DFT results

Q: What does r²SCAN give for O vacancy with added F near the amorphous ZrO2/amorphous Al2O3 interface (z = 0.1 Å into amorphous Al2O3, with z = 0 at interface 1) (remark: one site in one model; shallow levels aren't counted; the defect moves or rebonds away from this site; includes a wider rearrangement of the stack)?
A: The q(EF = E_VBM), a-ZrO2 is 1 e and the q(EF = E_CBM), a-ZrO2 is -1 e.

Q: What does HSE06 give for complex of one oxygen vacancy and 2 hydrogen atoms near the a-ZrO2/a-SiO2 interface (z = 0.3 Å into amorphous ZrO2, with z = 0 at interface 1) (remark: one site in one model; shallow levels aren't counted; the passivant doesn't stay bonded at the defect; a nearby site is lower; a lower state of another sort isn't counted)?
A: The q(EF = E_VBM), a-ZrO2 is 4 e and the q(EF = E_CBM), a-ZrO2 is -2 e.